formula, space group, case, method, result
Mg3Cu2Sb3 (110), "Imm2, #44", -, DFT (r2SCAN), surface energy γ 0.76 J/m^2
BaPaIr2, "Fm-3m, #225", -, DFT (r2SCAN), magnetization M 0.00 μ_B/atom
Na3Pd8Pb5, Pm-3m, -, r2SCAN+rVV10, magnetization M 0.00 μ_B/atom
NiGeSb, "P21/c, #14", -, DFT (r2SCAN), density ρ 7.78 g/cc; energy relative to the most stable decomposition products 49 meV/atom; E_coh 3.83 eV per atom; N(EF) 0.19 per eV per atom
MgCdSiSe4, "I-4, #82", -, DD-RSH-CAM with spin-orbit coupling, calculated band gap 3.30 eV
NaPbI3 (11-20), "P3m1, #156", -, band alignment in G0W0 (on r2SCAN's bands), ionisation potential of the most stable crystal face from one-shot GW 7.22 eV; EA (G0W0) 4.18 eV
Ba5Nb2O10, "C2, #5", -, DFT (r2SCAN), density ρ 6.11 g/cc; E_coh 6.11 eV per atom
RaCuSi, P213, (210) surface, DFT (r2SCAN), surface energy γ 0.60 J/m^2